First-principles data

Ba2F2IrRhSb2 [P-4m2, tetragonal] by GGA-PBEsol -> ΔHf -1.80 eV per atom
In2Ir2NiSiTi3 [Amm2, orthorhombic], Pm ordering, 30% unlike pairs by GGA-PBEsol -> mean atomic volume 15.3 Å³ per atom
Sr2TaO4 [I4/mmm] by DFT-LDA -> N(E) within ~0.2 eV of EF 0.321 states/eV per atom
Al3As3In3P2Sb [Pmm2, orthorhombic] by r²SCAN -> theoretical energy gap 1.00 eV
S2Se4Ta2W [P3m1, trigonal] by r2SCAN+D3(BJ) -> ρ 8.028 g/cc, average nearest-neighbor distance 2.531 angstrom, a-axis length 3.352 angstrom, unit cell dimension c 19.67 angstrom, average nearest-neighbor distance at the 6-coordinate Ta site 2.571 angstrom
GaIr2Zn [Fm-3m, cubic] by GGA-PBEsol -> compression modulus 250 GPa
P6Sr [Fddd, orthorhombic], external pressure of 4 GPa by GGA-PBEsol -> maximum first-shell Sr–neighbour separation r_max 3.120 angstrom, change in cell volume -7.496 %
InPSTe2 [Imm2, orthorhombic], external pressure of 1 GPa by OFR2 (remark: doubtful) -> N(E) within ~0.2 eV of EF 0.376 states/eV per atom
As3Cd3Pb2Sb3Sn [Cm, monoclinic] by optB88-vdW (remark: doubtful: it includes the strain energy of another functional's geometry) -> ΔHf 0.04 eV per atom
ZrCr2Se8 [P-3m1] by r2SCAN+D3(BJ) -> mean atomic volume 26.2 Å³ per atom
beta-Bi2O3, +1% (001) biaxial strain by MVS -> theoretical energy gap 2.34 eV; vs experiment: unstrained Bi2O3 (β, tetragonal, P-421c): band gap = 2.58 eV
IrPb2 [Fm-3m, cubic] by PET-MAD-S 1.6 (machine-learned potential) -> vL (polycrystal) 3.035 km/s, speed of sound (shear waves, polycrystal) 1.449 km/s, Debye temperature derived from elastic moduli 167.2 K
Co2Ni8PdPt [C2/m, monoclinic] by GGA-PBEsol -> magnetic moment 0.78 μB per atom
Co3PtNi4 [Cm] by EAM (force field) -> compression modulus 186 GPa
MoNi5 [P-62m, hexagonal] by RPA@PBEsol (remark: doubtful: it includes the strain energy of another functional's geometry) -> ΔHf -0.02 eV per atom
CdGa6Hf3Hg2 [C2/m, monoclinic], external pressure of 9 GPa by r²SCAN -> a-axis length 9.781 angstrom, unit cell dimension b 5.865 angstrom, unit cell dimension c 7.043 angstrom, ρ 12.08 g/cc, average nearest-neighbor distance 2.839 angstrom, minimum first-shell coordination distance d_min of Hg 2.848 angstrom